According to LDA, PdAl2 (space group Fm-3m) has a formation energy per atom of -0.66 eV per atom.